Computed values

compound; system; functional; ZPE [eV]; ω_harm [cm⁻¹]
gaseous PS⁺; singlet, cation of: phosphorus monosulfide; ωB97X-D3(BJ); 0.058; 939